r²SCAN and PBEsol+U gives Lu5O12Ru2 in #12 a strongest infrared line of 330 cm-1, a strongest infrared line's intensity of 2560 km/mol, a total infrared intensity of 17547 km/mol and a highest polar longitudinal frequency of 798 cm-1. HSE06 with spin–orbit coupling predicts that antiperovskite OPbSr3 in #221 has a undoped Seebeck coefficient with scattering by density of states (300 K) of 16 μV/K, a undoped Seebeck coefficient with scattering by density of states (600 K) of 54 μV/K and a undoped Seebeck coefficient with scattering by density of states (900 K) of 62 μV/K. HSE06 with spin–orbit coupling predicts that holes in Au2S3Sn in #36 has a Seebeck coefficient at 300 K (doping 1e+18 per cm³) of 469 μV/K, a Seebeck coefficient at 300 K (doping 1e+19 per cm³) of 275 μV/K, a Seebeck coefficient at 300 K (doping 1e+20 per cm³) of 108 μV/K and a Seebeck coefficient at 300 K (doping 1e+21 per cm³) of 31 μV/K. r²SCAN+rVV10 gives Au2BaSSe3Si in #1 (at 600 K) a frequency below which heat is carried (50%) of 26 cm-1 and a frequency below which heat is carried (90%) of 68 cm-1.